Simulation summary

formula	symmetry	system	functional	result
RbCo2Se2	I4/mmm	(101) slab, 11.0-Å-thick slab	DFT (PBEsol)	density of electronic states g(E) within roughly 0.2 eV on either side of the Fermi level 0.848 states/eV per atom; spin polarization near the Fermi level 33.71 %; largest local spin magnetic moment μ_spin 0.791 μB
TaW4S8Se2	Cm	sheet, 2 layers	r²SCAN+D3(BJ)	cleaving energy 0.49 J/m²
Ca2Cu3O5	Cmmm	-	DFT (PBEsol)	density of electronic states g(E) within roughly 0.4 eV on either side of the Fermi level 0.268 states/eV per atom
Ga3Al3P5As	P2	neutral antisite P on the Al sublattice (next to 1 As and 3 P), 24-atom host supercell	r2SCAN meta-GGA	mean radial displacement of the defect's first coordination shell (positive outward) 0.024 Å; maximum change in position of a host atom 0.084 Å